Calculated properties

* anatase titanium dioxide in I41/amd, No. 141, H in an interstitial position paired with H in an interstitial position, charge +2, atom: O with 1 H at 0.98 Å and 3 Ti at 2.09 to 2.20 Å, 1.0 Å from the defect: HSE06 ΔSCF on r²SCAN geometries (remark: such values missed their lab check) core-level O 1s binding-energy shift (relative to the perfect crystal) 1.96 eV
* Si22C22O33H66 supercell representing low-k OSG (SiCOH) with one terminal methyl per Si, reaction Si-CH3 + NH3 → Si-NH2 + CH4 of one molecule with one Si-CH3 bond, scission of a representative 1.85 Å bond, with 3 O and 1 C around the attacked silicon and 3 H and 1 Si around the leaving carbon, whose other bonds lie 110°, 111° and 112° from it: rev-vdW-DF2 on r²SCAN+rVV10 geometries (remark: not checked against measurements; the glass is a bond-switching model) energy of the molecule beside the bond before it reacts (relative to the free gas and the empty glass) 0.17 eV
* clean Pt(111) surface, reaction MoO2Cl2 → MoO2Cl* + Cl* at a full inhibitor layer of acetylacetone (enol) (bound by Hacac → C5H7O2* + ½ H2; 2.4 per nm²), 1.67 nm² supercell: r²SCAN+rVV10 (remark: not checked against measurements; a higher saddle may lie on the way; an unconfirmed saddle; the inhibitors move aside, over an unknown barrier) transition-state energy (relative to the separated reactants) -0.57 eV, activation barrier (from the adsorbed state) 0.20 eV, shift of the transition-state energy by the inhibitor (inhibited less uninhibited surface, each at its best site) 1.02 eV
* interstitial hydrogen near the interface between amorphous HfO2 and the underlying amorphous InGaZnO4, amorphous InGaZnO4 layer, 5.4 Å away from interface 2, bonded to 1 oxygen atom(s) when the charge is +1 and 1 when it is -1: hybrid DFT (HSE06) (remark: one site in one model; the H stays a proton, with its electrons on the stack's own atoms) net spin moment (charge state -1) 0.00 μB, length of the H atom's shortest bond, to O (charge state -1) 0.984 Å, intrinsic atomic orbital (IAO) charge of the H atom (charge state -1) 0.38 e
* clean Ru(0001) surface, reaction [C2F3O2]* + HfCp(NMe2)3 → NMe2* + [C2F3O2]Hf(C5H5)(NMe2)2* (HfCp(NMe2)3 = (cyclopentadienyl)tris(dimethylamido)hafnium) at a full inhibitor layer of CF3COOH (bound by CF3COOH → C2O2F3* + ½ H2; 6.3 per nm²), less one molecule per cell,, 1.57 nm² supercell: r²SCAN+rVV10 (remark: not checked against measurements; from a constrained structure, not a true saddle) transition-state energy (relative to the separated reactants) 3.52 eV
* 4H-silicon carbide in P63mc, No. 186, Si-site Mn, orientation-averaged, quasicubic silicon position in the 4H lattice, net charge -2, 5 unpaired e⁻, free-carrier scattering not included: r²SCAN + T-matrix and Boltzmann transport (remark: this method missed its lab check on dopants that give free carriers; the defect's scattering is probably a little low; leaves out scattering by the defect's spin or reorientation) lattice thermal conductivity at 300 K (1e17 defects/cm³) 427 W/(m K), lattice thermal conductivity at 300 K (1e18 defects/cm³) 415 W/(m K), lattice thermal conductivity at 300 K (1e19 defects/cm³) 349 W/(m K), lattice thermal conductivity at 300 K (1e20 defects/cm³) 209 W/(m K), lattice thermal conductivity at 300 K (1e21 defects/cm³) 96.9 W/(m K)
* In-Zn-O in the amorphous phase (In:Zn at. ratio 1:1), O atom (bonded to 1 In and 3 Zn; 2.53 Å from the defect) at an O vacancy holding two H (charge 0; as two H on metals; the missing O was bonded to 4 In; nearest metals In at 2.1 Å, In at 2.2 Å, In at 2.2 Å, In at 2.3 Å and Zn at 3.5 Å): HSE06 on r²SCAN geometries (remark: such values missed their lab check; a learned potential made the glass; the sign means little, as η is near 1) quadrupole coupling C_Q of ¹⁷O -3.03 MHz
* gaseous IrClBr2⁻, doublet, anion of: dibromochloroiridium: ωB97M-V//ωB97X-D3(BJ) (remark: a ground state's spin is unsure) electronic energy of the quartet relative to the doublet 0.09 eV
* tetragonal WSi2 (tungsten disilicide) in I4/mmm, No. 139, cleavage fracture on (100) planes, C11b type: DFT (r2SCAN) (remark: this method missed its lab check; leaves out plastic flow and lattice trapping) Griffith mode-I fracture toughness (lowest over the crack front's directions) 1.57 MPa m^0.5, Griffith mode-I fracture toughness (highest over the crack front's directions) 1.60 MPa m^0.5
* bare TiN(100), (2,4-dimethylpentadienyl)(ethylcyclopentadienyl)ruthenium adsorbed on a full inhibitor layer of ethanol (bound by EtOH → C2H5O* + ½ H2; 6.7 per nm²), 1.78 nm² cell, gas at 10 Pa: transition-state theory on optB88-vdW//r²SCAN+rVV10 (remark: not checked against measurements; with estimated vibrations) log10 of the equilibrium fractional coverage by the intact molecule, ignoring reactions (250 °C) -8.8
* adsorbed platinum cluster of 2 atoms on clean AlN(10-10), unreacted adsorbed state: r²SCAN+rVV10 (remark: this method missed its lab check) energy of the heaped or upright form less the flat-lying form 1.86 eV
* the reaction MoCl4(g) + 4/3 SiH3CH3(g) → Mo(s) + 4/3 SiCl3CH3(g) + 2 H2(g): optB88-vdW//rev-vdW-DF2 (remark: this method missed its lab check, putting depositions too far uphill) electronic reaction energy -2.80 eV, reaction free energy with each gas at 1 bar (200 °C) -3.10 eV, reaction free energy with each gas at 1 bar (300 °C) -3.15 eV, reaction free energy with each gas at 1 bar (400 °C) -3.21 eV
* H2SO4-assisted hydrolysis of the Si–O bond in Si(CH3)(OH)2-OSiH3 (a low-k organosilicate cluster model) in aqueous solution, 3 additional explicit water molecules, 1 M preassociated etchant, associative pathway: PBE0-D3(BJ)/SMD//B3LYP-D4 (remark: this method missed its lab check) Gibbs energy barrier at 25 °C (largest rise from the reactants or any minimum reached first) 81.4 kJ/mol, log10 of the Eyring rate per bond in s⁻¹ (25 °C, 1 mol/L of preassociated etchant) -1.5
* Si atom adsorbed on the Si-terminated (001) surface of Pt2Si (space group I4/mmm), ideal surface with the energetically preferred termination: RPBE (remark: not checked against measurements; this ideal face wouldn't be stable in equilibrium) effective formation energy (against the bulk, stoichiometric crystal at 300 °C) 1.81 eV
* the reaction SiBrCl* → SiCl* + Br* on Si/Ti-terminated C54-TiSi2(131) (axes a < b < c): harmonic transition-state theory on optB88-vdW//rev-vdW-DF2 (remark: the same calculation in rev-vdW-DF2 missed its lab check on barriers; further bonds break past the saddle) log10 of the forward rate constant in s⁻¹ (200 °C) 12.3, log10 of the forward rate constant in s⁻¹ (300 °C) 12.3, log10 of the forward rate constant in s⁻¹ (400 °C) 12.3, log10 of the backward rate constant in s⁻¹ (300 °C, per site at unit coverages) 10.1
* HF attack on a SiH3-GeH3 cluster representing SiGe with Si–Ge bond rupture in aqueous medium, 3 added explicit waters, c(etchant) = 1 mol/L, along the associative path: ωB97M-V/C-PCM//B3LYP-D4 (remark: this method missed its lab check; ωB97M-V's barriers for Ge and SiGe are far above those from measured etch rates) Gibbs energy barrier at 25 °C (largest rise from the reactants or any minimum reached first) 94.0 kJ/mol, log10 of the Eyring rate per bond in s⁻¹ (25 °C, 1 mol/L of etchant) -3.7